MgPd4 [P213] by RPBE (remark: −1.17 eV on another face) -> hydrogen adsorption energy minus oxygen adsorption energy calculated with the RPBE functional -1.42 eV
Ni2GeAs [P-6m2], slab: large by RPBE (remark: −0.66 eV on another face) -> hydrogen adsorption energy minus oxygen adsorption energy calculated with the RPBE functional -0.97 eV